DFT results

Task: estimate the r²SCAN result for the (001) surface plane of Zn₃Ir₄V [Pmmn].
Answer: specific surface energy 1.9 J m-2

Q: What does r²SCAN+rVV10 give for the (112) surface plane of CO₄SF₂ [P4̄2₁m]?
A: The specific surface energy is 0.1 J m-2.